Computed values

r2SCAN run on MnP-type platinum silicide (210) finished: work function φ = 5.2 eV [expt.: PtSi (Pnma): work function 5.4 eV (approximate mid-value of reported values)]
r2SCAN run on L21 Cu₂MnAl (211) finished: work function φ = 4.3 eV
r2SCAN run on MnPd₄ (121) in I4/m finished: work function φ = 4.9 eV
r2SCAN run on ZrTi₂C₃ (101̄2) in P3̄m1 finished: work function φ = 4.3 eV
r2SCAN run on Hf2Co in I4/mcm, (110) surface finished: work function φ = 3.7 eV
r2SCAN run on V8MoCr2 in C2/m, (51-1) surface finished: work function φ = 4.7 eV
r2SCAN run on L21 Co₂MnSi (110) finished: work function φ = 4.7 eV
r2SCAN run on Ca₅Ni₃ (102) in I4/mcm, no spin finished: work function φ = 2.9 eV
r2SCAN run on Fe₅Ir₃ (112) in Cmmm finished: work function φ = 4.5 eV
r2SCAN run on Mg3Cu3Ga8 in Immm, (123) surface finished: work function φ = 4.2 eV
r2SCAN run on LaMg₂Bi₂ (112̄1) in P3̄m1 finished: work function φ = 3.5 eV
r2SCAN run on PtAs₂ (platinum diarsenide) in C2/c, (100) facet finished: work function φ = 5.1 eV
r2SCAN run on Fe₅Pt₃ (111) in Cmmm finished: work function φ = 4.5 eV
r2SCAN run on Ta4AlC3 in P63/mmc, (10-12) surface finished: work function φ = 3.8 eV
r2SCAN run on Rh₂CuZn₃ (110) in Cmmm finished: work function φ = 4.3 eV
r2SCAN run on V6GeP in Pm-3, (211) surface finished: work function φ = 4.0 eV
r2SCAN run on Zr₂IrAl₃ (213̄0) in P6₃/mmc finished: work function φ = 3.9 eV
r2SCAN run on MoSi2-type Ti2Pd in I4/mmm, (110) surface finished: work function φ = 4.1 eV
r2SCAN run on Ag₆VF₁₂ (112̄0) in R3̄ finished: work function φ = 6.2 eV
r2SCAN run on Y₃Ni (031) in Pnma finished: work function φ = 3.4 eV
r2SCAN run on TiCoPt (110) in P4/nmm finished: work function φ = 4.5 eV
r2SCAN run on Mn₃Co (131) in Cmcm finished: work function φ = 3.8 eV
r2SCAN run on ErCo₂B₂ (103) in I4/mmm, no spin finished: work function φ = 4.0 eV
r2SCAN run on hexagonal manganese antimonide (112̄0) finished: work function φ = 4.5 eV
r2SCAN run on Zr5Pt3 in P63/mcm, (0001) surface finished: work function φ = 3.6 eV
r2SCAN+rVV10 run on Y₃GeN₂ (213̄0) in P6₃/mmc finished: work function φ = 2.6 eV
r2SCAN run on ErCoIn₅ (113) in P4/mmm, no spin finished: work function φ = 4.0 eV
r2SCAN run on Sc₄SnS₂ (023) in Cmcm finished: work function φ = 3.1 eV
r2SCAN run on LaCo₂GeN (112) in Cmcm finished: work function φ = 3.3 eV
r2SCAN run on La₃Mn₄Sn₄ (121) in Immm finished: work function φ = 3.6 eV
r2SCAN run on NiRh₃Zn₄ (110) in P4/mmm, no spin finished: work function φ = 4.8 eV
r2SCAN run on CaSc₄O₆ (130) in Cmcm finished: work function φ = 2.5 eV